Calculated properties

formula	space group	case	functional	calculated widest gap near the Fermi level [eV]	calculated gap between filled and empty levels [eV]
YAlN2	#115	neutral Y antisite on the Al site, simulation box of 32 atoms	DFT-HSE06	2.041	2.041
Mg3Pb4S7	#166	neutral vacant S site (site 2 of 4), simulation box of 42 atoms	DFT-HSE06	0.575	0.575